First-principles data

HfZrO4 (Pc), interstitial H next to interstitial H, polar orthorhombic phase, Hf and Zr in alternate (001) planes, charge -2, C1 symmetry, atom: the defect's H with the longer distance to its nearest Zr, with 2 Zr, 1 Hf, 1 H and 4 O as neighbours; r²SCAN; highest local vibrational mode (LVM) frequency with only this atom allowed to move 1566 cm⁻¹; Einstein-oscillator wavenumber ν̃_E for one atom vibrating along its second-stiffest axis in an otherwise rigid lattice 1344 cm⁻¹; lowest vibrational wavenumber from the single-atom partial Hessian (all other atoms frozen) 988 cm⁻¹
amorphous In-Zn oxide (In:Zn = 1:2), O atom (neighbours Zn at 1.93 Å (which has 3 O), Zn at 2.01 Å (4 O), In at 2.18 Å (6 O), In at 2.20 Å (5 O); 2.59 Å from the defect) at an O vacancy (charge +2; the missing O was bonded to 3 In and 1 Zn; nearest metals In at 2.2 Å, Zn at 2.2 Å, In at 2.5 Å, In at 2.5 Å and Zn at 3.2 Å), 1 eV broadening, energy scale calibrated to ZnO's measured peak; LAK with a full core hole on r2SCAN geometries (remark: not checked against measurements; a learned potential made the glass; includes a lasting rearrangement of the glass); maximum cross-section σ_max of the 1st of 2 O K-edge absorption peaks 0.90 Mb; O K-edge XAS peak cross-section (peak 2 of 2) 0.84 Mb
TiSi2 (titanium disilicide) (Cmcm), vacancy-assisted Mg migration, on the Si site, paired with a V_Si, axes a < c < b; r²SCAN; magnesium Bader net charge in the minimum-energy state 1.54 e; local magnetic moment on Mg in the most stable configuration 0 Bohr magnetons; relaxation volume in the lowest-energy state 0.1 Å³; shortest Mg-Si distance in the lowest-energy state 2.59 Å; shortest Mg-Ti distance in the lowest-energy state 2.67 Å
oxygen vacancy near the a-SiO2/β-Ga2O3(-201) interface, a-SiO2 side, 3.0 Å from interface 1, site with 2 Si nearest neighbors; r²SCAN (remark: one site in one model; a metastable level in HSE06; the same calculation in HSE06 missed its lab check); (+1/0) defect level above EV of β-Ga2O3 0.80 eV
interstitially incorporated H close to where an amorphous HfO2 film meets a single layer of WSe2, monolayer WSe2, 0.3 Å from interface 1, O CN = 1 at q = +1, Hf CN = 1 at q = -1; HSE06+D3(BJ) (remark: one site in one model); minimum bond length at the H atom (H–O bond), charge state +1 0.965 Å
gas-phase reaction Mg(Me-amd)2 + H2O → Mg(OH)(Me-amd) + HMe-amd, Me-amd: N,N'-dimethylacetamidinato; ωB97M-V//PBE0-D3(BJ) (remark: not checked against measurements; the saddle lies below the separated products; the reactants first form a complex; the barrier from the reactants' complex may be much higher); one-step Gibbs free energy barrier at 298 K and 1 bar relative to the separated reactants 1 kJ/mol; one-step Gibbs free energy barrier at 500 K and 1 bar relative to the separated reactants 31 kJ/mol; one-step Gibbs free energy barrier at 700 K and 1 bar relative to the separated reactants 61 kJ/mol
amorphous oxide with a metal composition of In:Ga:Zn = 4:1:1, In atom (bonded to 5 O; to 6 O without the defect; 3.47 Å from the defect) at interstitial H (charge -1; as H on metal; nearest metals Zn at 1.7 Å, In at 1.9 Å, In at 3.1 Å, Zn at 3.2 Å and In at 3.2 Å); HSE06 on r2SCAN geometries (remark: such values missed their lab check, which had only other elements; a learned potential made the glass; usually not the lowest form at this charge); indium-115 quadrupolar coupling C_Q 252 MHz
WC (tungsten monocarbide) (P-6m2), WC prototype, uniaxial deformation normal to the (0001) plane, zero transverse strain; RPBE (remark: not checked against measurements; in r2SCAN an instability sets in before the peak); uniaxial-strain ideal strength σ_ideal at the first Cauchy stress maximum 100.7 GPa; engineering strain at the peak of the tensile stress–strain curve 27 %
monoclinic gallia, Cl incorporated on the O sublattice paired with S incorporated on the O sublattice, charge +1, on the O site with 3 Ga at 1.84 to 1.94 Å, atom: Cl with 3 Ga at 2.26 to 2.47 Å and 3 O at 2.82 to 2.91 Å, part of the defect; PBEsol ΔSCF on r2SCAN geometries (remark: such values missed their lab check, which had only other elements); Cl 2p core-level shift with respect to Cl_O in the +1 charge state -0.08 eV
monoclinic HfO2 (P21/c), Ca on Hf's site next to W on Hf's site, charge +1, spin 1/2, about C1 symmetry, nucleus: O with 3 Hf at 2.04 to 2.19 Å, 2.8 Å from the atom with the most spin; DD-PBE0 on HSE06 geometries (remark: this charge is never the stable one); a_iso(¹⁷O) -7.34 MHz; ¹⁷O dipolar hyperfine coupling T (A∥ = a_iso + 2T) -7.18 MHz; spin density integrated over the atom's Voronoi cell 0.040 electrons
α-cristobalite SiO2(101) with 4.9 single silanols per nm², reaction O-WF4(OH)* + H2O → O-WF3(OH)2* + HF (co-reactant's ligand exchange; following O-H* + WF6 → O-WF5* + HF and then O-WF5* + H2O → O-WF4(OH)* + HF; the grafted W is bonded to one O of the surface), 1.63 nm² cell; HSE06-D3(BJ)//r2SCAN+rVV10; computed thin-slab band gap with surface states for the starting surface 5.10 eV; E_HOMO − E_vac of the slab before the reaction step -9.54 eV; lowest unoccupied orbital energy of the unreacted slab on the vacuum scale -4.44 eV; computed E_gap (thin slab, incl. surface states, after reaction, any gas product removed) 5.09 eV; vacuum-aligned highest occupied eigenvalue of the slab in the final state without any gas-phase product -9.41 eV; vacuum-referenced LUMO level of the slab after the step and desorption of any gaseous product -4.33 eV
As_Se point defect in suspended monolayer 1T-HfSe2; rev-vdW-DF2 (remark: depends on the cell's size; a lower bound, as the guest's own compounds aren't counted; not checked against measurements); neutral defect formation energy under Hf-rich conditions, with μ_As referenced to solid As 0.10 eV; neutral defect formation energy under Se-rich conditions, with μ_As referenced to solid As 2.02 eV
decomposition of adsorbed Al(N(CH3)2)F2 to adsorbed AlF2 and N(CH3)2 on aluminum-terminated NiAl(100); harmonic transition-state theory on optB88-vdW//rev-vdW-DF2 (remark: the same calculation in rev-vdW-DF2 missed its lab check on barriers); log10 of the rate constant of the forward reaction in s⁻¹ at 200 °C 5.0; log10 of the rate constant of the forward reaction in s⁻¹ at 300 °C 6.6; log10 of the rate constant of the forward reaction in s⁻¹ at 400 °C 7.7; log10 of the reverse reaction rate per site in s⁻¹ at unit coverages and 300 °C 8.8; base-10 logarithm of the reactive sticking coefficient at 300 °C 0.0
BN (boron nitride) (F-43m), Ce incorporated on the B sublattice; r2SCAN with HSE06 band edges (remark: not converged with the cell's size; such peaks were too low in GaN; not checked against measurements); emission maximum assuming radiative hole capture by a center of charge 0 3.52 eV
cation-deficient wurtzite ZnO with 4.17% of cation sites vacant to compensate Si on 4.17% of cation sites, unstressed, one Zn44Si2O48 SQS, uniform polarity inversion across the flat-layer hexagonal state; DFT-LDA (remark: the same calculation in r2SCAN+rVV10 missed its lab check; real films switch at far lower fields); homogeneous-switching coercive field from the path's steepest slope, forward 19.2 MV/cm; homogeneous-switching coercive field from the path's steepest slope, backward 19.1 MV/cm
bare wurtzite ZnO(10-10) surface, Mo atom (bonded to 2 O and 2 Cl, and to O of the surface) of intact adsorbed MoO2Cl2, at a coverage of 0.75/nm²; PBEsol ΔSCF on r2SCAN+rVV10 geometries (remark: not checked against measurements; partly dissociated, with a bond stretched by over 18%; at best metastable, as a reacted form is lower; less sure, as electrons probably drifted into a level that the hole pulls down; less sure for a transition metal in a compound); Mo 3d5/2 CLS (reference: Mo bonded to 2 O and 2 Cl in MoO2Cl2 gas) -2.11 eV
tetragonal PbTiO3 (P4mm), Pd on Pb's site; r²SCAN (remark: the spin is unsure); unpaired electron count at charge +1 1; unpaired electron count at charge 0 0.0; unpaired electron count at charge -2 0.0
perovskite SrZrO3 with 1 Al for Zr and 1 interstitial H in 8 formula units, lowest arrangement found, stress-free, space group P1, pseudocubic axes a ≤ b ≤ c; r2SCAN+rVV10 (remark: not checked against measurements); unit cell parameter a 4.034 Å; unit cell parameter b 4.072 Å; cell length c 4.097 Å; cell volume divided by the number of formula units 67.29 Å³; mean angle subtended at a shared anion by adjacent octahedral cations 159.5 °; maximum lattice angle deviation from 90° 0.1 °
reaction of Sn(CH3)I3 with HI to form SnI4 and CH4 in the gas phase; PW6B95-D3(BJ)//ωB97X-D3(BJ); ΔrH(298 K) -110.7 kJ/mol
pyridine adsorbed on GaN(10-10), with one F on each top Ga and one H on each top N, molecular adsorbate, areal density 1.01 nm⁻²; r2SCAN+rVV10; deformation energy of the surface 0.15 eV; E(adsorbate in adsorbed geometry) − E(relaxed free adsorbate) 0.01 eV; adsorbate-surface interaction energy E_int at the adsorbed geometry -0.92 eV; change in nonlocal dispersion energy on adsorption -0.26 eV
the gas-phase protolysis Sn(OH)Cl + H2O → Sn(OH)2 + HCl; ωB97X-D3(BJ); Sn-O bond length in the first product (bond formed by the reaction) 1.98 Å; Mayer bond order between the newly bonded Sn and O atoms in the first product 0.94; Hirshfeld charge q(Sn) in the first product 0.51 e; distance between the newly bonded H and Cl atoms in the second product 1.28 Å; Mayer bond order of the second product's new hydrogen–chlorine bond 0.99
rutile tin(IV) oxide (P42/mnm), Ga incorporated on the Sn sublattice, defect charge of +1; r²SCAN; off-centre shift of gallium relative to the lattice site 0.33 Å
amorphous In-Ga-Zn oxide (In:Ga:Zn = 5:1:6), O atom (bonded to 1 Ga and 3 Zn; 2.01 Å from the defect) at interstitial H (charge -1; as a hydroxyl; nearest metals Zn at 2.4 Å, Zn at 2.4 Å, Zn at 2.4 Å, Ga at 2.6 Å and In at 2.7 Å); r²SCAN (remark: such values missed their lab check; a learned potential made the glass; it may ionize in a larger cell; metals trap two of the electrons, and in HSE06 such forms are almost never as stable as charge +1; includes a lasting rearrangement of the glass); C_Q (e²qQ/h) of ¹⁷O -2.45 MHz; quadrupole asymmetry parameter η 0.74
bare (111) surface of cubic bixbyite In2O3, surface In atom (bonded to 5 O, and to O of the adsorbate; 0.9 Å below the adsorbate-free surface's top heavy atom) beside intact adsorbed EtOH, at a coverage of 0.56/nm²; HSE06 ΔSCF on r2SCAN+rVV10 geometries (remark: its calibration, in a metal, may not carry over); BE(In 3d5/2) relative to E_vac of the surface prior to adsorption (single-line experimental calibration) 449.30 eV
reaction H2* → 2 H* on Si-terminated PtSi(011) (axes b < a < c) precovered with 5.1 H per nm², simulation cell of 1.58 nm² in the surface plane; r2SCAN+rVV10//rev-vdW-DF2 (remark: the same calculation in rev-vdW-DF2 missed its lab check on clean surfaces' barriers); barrier height from the adsorbed reactant to the transition state 0.66 eV; activation energy of the reverse reaction from the separately adsorbed products 0.61 eV; apparent activation energy relative to the gas-phase reactant 0.60 eV; difference in gas-referenced transition-state energy between the covered and clean surfaces (covered − clean) 0.34 eV
bare Co(0001), C atom (bonded to O and 2 C, and to Co of the surface) of intact adsorbed acetone, coverage 1.19 per nm²; PBEsol ΔSCF on r2SCAN+rVV10 geometries; BE(C 1s) relative to the Fermi edge with single-line experimental calibration 285.24 eV
one F atom replacing one O atom in a-InGaZnO4 cooled at a rate of 270 K ps⁻¹, nearest neighbors of the original O atom: Ga (1.87 Å), Zn (2.03 Å), Zn (2.05 Å), In (2.26 Å); HISS (remark: a learned potential made the glass; not checked against measurements; one site in one model; may include the glass's own relaxation; includes a lasting rearrangement of the glass); Fermi level, counted upwards from the conduction band minimum, at which the ion takes two electrons and parts into a neutral O vacancy and a distant ion (charge +1) 0.31 eV
rutile TiO2 (P42/mnm), Ru on Ti's site, net spin 2 μB at charge 0 and 1 μB at charge -1; HSE (remark: depends on the cell's size; the host also self-traps holes; such values missed their lab check); full width at half maximum of the emission band at 0 K for hole capture at charge -1 0.50 eV
titanium aluminum nitride Ti2AlN (P63/mmc), C bound to the N vacancy, C at a site neighboring 6 Ti; RPBE on rescaled r2SCAN geometries (remark: not checked against measurements; the lowest interstitial has a host atom off its site, which may take a high barrier to reach; in the undisturbed crystal it would dissolve less, bind to vacancies more strongly and perhaps move faster); binding energy of interstitial carbon to the vacancy excluding ZPE (positive for attraction) 3.38 eV; vacancy trap binding energy for the carbon interstitial (attraction positive, r2SCAN ZPVE included) 3.38 eV
InP (indium monophosphide) (F-43m), ordered alloy with yttrium at a site fraction x = 1/8 on the indium sublattice, electrically neutral F-43m cell of In7YP8, tensile test along [111], fully relaxed apart from the imposed strain; GGA-PBEsol; true axial stress σt under 1% tensile strain 0.82 GPa; true axial stress σt under 2.5% tensile strain 2.09 GPa; true axial stress σt under 5% tensile strain 4.20 GPa; true axial stress σt under 7.5% tensile strain 6.25 GPa; true axial stress σt under 10% tensile strain 8.09 GPa; true axial stress σt under 12.5% tensile strain 9.62 GPa
CH3CH(CH3)OH(ads) → CH3CH(CH2)OH(ads) + H(ads) on Ru(0001) with 1.3 nm⁻² of preadsorbed 2,3-dimethylbutadiene, 1.59 nm² cell, dmbd: 2,3-dimethylbutadiene; optB88-vdW//rev-vdW-DF2 (remark: the same calculation in rev-vdW-DF2 missed its lab check on clean surfaces' barriers; any barrier to entering the layer is left out); apparent activation energy relative to the gas-phase reactant -0.04 eV
the gas-phase ion-pair formation e⁻ + Co(CO)(NO)(N2) → Co(CO)(N2)⁺ + NO⁻ + e⁻; CCSD(T)//ωB97X-D3(BJ) (remark: not checked against measurements; some of this molecule's thresholds have a large triples correction); thermochemical onset at 0 K 8.60 eV